Within LDA, SnSi3O8 (R3m) is found to have an a-axis lattice constant of 5.383 angstrom, a c of 27.24 angstrom, a mass density of 2.412 g cm⁻³ and a mean nearest-neighbor separation of 1.617 angstrom.
Within r2SCAN, Zr2TiGeO8 (Cm, No. 8) is found to have an a-axis lattice constant of 12.52 angstrom, a lattice parameter b of 3.852 angstrom, a c of 6.854 angstrom, a mass density of 4.519 g cm⁻³, a mean nearest-neighbor separation of 1.889 angstrom and a lattice parameter β (conventional cell) of 106.6 deg.
Within PBEsol, Hf3Ta3BC5 (Cm) (-0.8% biaxial strain in the (001) plane) is found to have an a-axis lattice constant of 13.87 angstrom, a lattice parameter b of 3.179 angstrom, a c of 6.458 angstrom, a mass density of 13.76 g cm⁻³, a mean nearest-neighbor separation of 2.231 angstrom and a d_min(C–first shell) of 2.215 angstrom.
RuCo4Si10 (I4/mmm) was studied in PBE, where its a-axis lattice constant equals 3.776 angstrom, its c equals 27.88 angstrom, its mass density equals 5.159 g cm⁻³, its mean nearest-neighbor separation equals 2.325 angstrom, its d_min(Si–first shell) equals 2.309 angstrom and its distance from Si to its farthest first-shell neighbor equals 2.686 angstrom.
Within PBE+D3(BJ), V2TaMoS8 (P-6m2, No. 187) is found to have an a-axis lattice constant of 3.190 angstrom, a c of 23.68 angstrom, a mass density of 5.056 g cm⁻³, a mean nearest-neighbor separation of 2.393 angstrom, a d_min(S–first shell) of 2.360 angstrom and a distance from S to its farthest first-shell neighbor of 2.445 angstrom.
Within PBEsol, CrMo3N4 (P63mc) (at 5 GPa) is found to have an a-axis lattice constant of 5.577 angstrom, a c of 5.502 angstrom, a mass density of 8.871 g cm⁻³, a mean nearest-neighbor separation of 2.058 angstrom and a ⟨d⟩ from the Cr site to its 6 NNs of 2.076 angstrom.
Within PBE, niobium carbide (NbC) (P-6m2, No. 187) is found to have an a-axis lattice constant of 3.056 angstrom, a c of 2.879 angstrom, a mass density of 7.483 g cm⁻³ and a mean nearest-neighbor separation of 2.277 angstrom. As measured, NbC (face-centred cubic, Fm-3m) has a density of 7.85 g/cm³ (theoretical density).
Cu2In2S3Se (C2, No. 5) (-1% biaxial strain in the (001) plane) was studied in PBEsol, where its a-axis lattice constant equals 12.36 angstrom, its lattice parameter b equals 5.498 angstrom, its c equals 5.613 angstrom, its mass density equals 5.163 g cm⁻³, its mean nearest-neighbor separation equals 2.340 angstrom and its d_min(Cu–first shell) equals 2.264 angstrom.